Simulation summary

compound, symmetry, system, method, remark, result
"freestanding HfO2 membrane with (101) faces and 5 cation layers, derived from the tetragonal P42/nmc polymorph", -, "Miller indices based on a 3.6 × 3.6 × 5.2 Å unit cell, replacement of 3 O with 2 N, 1 such per 45 Å² cell on each surface", r2SCAN+rVV10, not checked against measurements; it may have no barrier to the lower form; only metastable, average bond length d_avg of surface N coordinated to 4 metal atoms 2.13 Å; average Bader charge of 4-fold coordinated surface N -1.70 e; average bond length d_avg of surface O coordinated to 2 metal atoms 1.99 Å; average Bader charge of 2-fold coordinated surface O -1.30 e; average bond length d_avg of surface O coordinated to 3 metal atoms 2.17 Å; average Bader charge of 3-fold coordinated surface O -1.35 e
the gas-phase dissociative electron attachment e⁻ + SiPhCl3 → SiPhCl2⁻ + Cl, -, -, r2SCAN-D4//ωB97X-D3(BJ), not checked against measurements, 0 K thermochemical threshold energy 2.48 eV
cubic Ir, #225, "under uniaxial strain perpendicular to (111), in-plane lattice parameters fixed", RPBE, -, tensile stress (true) at 1.2% extension 7.49 GPa; tensile stress (true) at 3% extension 17.2 GPa; tensile stress (true) at 6% extension 29.8 GPa
dipolar dissociation (DD) channel e⁻ + PtCl2(CO) → Cl⁻ + [PtCl(CO)]⁺ + e⁻ (gas phase), -, -, CCSD(T)//ωB97X-D3(BJ), not checked against measurements, 0 K thermochemical threshold energy 8.78 eV